DFT results

Fe2BiSbO8 in Immm by GGA-PBEsol (remark: not the ground state; doubtful: the cell and its end members may not have kept one structure) -> alloy formation enthalpy from the Cmmm parent compounds FeBiO4 and FeSbO4 6.229 meV per atom